r²SCAN+rVV10 with HSE06 band edges predicts that a film of SrSnO3(010) on CaS(100) has a ΔEv (SrSnO3 relative to CaS) of -1.78 eV and a ΔEc (SrSnO3 relative to CaS) of -1.60 eV.
r²SCAN+rVV10 with HSE06 band edges predicts that a film of AgCl(110) on SrUO4(11-20), fit 2 has a ΔEv (AgCl relative to SrUO4) of 1.72 eV and a ΔEc (AgCl relative to SrUO4) of 0.715 eV.